## TeSe2 (C2)
r2SCAN+rVV10 results
modulus of rigidity (G): 13.4 GPa
Young's modulus E: 33.4 GPa
Poisson ratio (ν): 0.25
mass density: 5.49 g/cm3
B: 17.4 GPa
universal anisotropy index A^U: 5.9

## rock-salt TlCl (Fm-3m)
r2SCAN+rVV10 results
modulus of rigidity (G): 6.7 GPa
Young's modulus E: 18.3 GPa
Poisson ratio (ν): 0.38
mass density: 6.18 g/cm3
B: 24.8 GPa
universal anisotropy index A^U: 14
experimental value: density = 6.37 g/cm³ (NaCl structure); TlCl (CsCl type, Pm-3m): Poisson's ratio = 0.33 (300 K, Hill average from single-crystal constants, ultrasonic pulse); TlCl (Pm-3m): shear modulus = 9 GPa, Young's modulus = 24 GPa, bulk modulus = 24 GPa (adiabatic)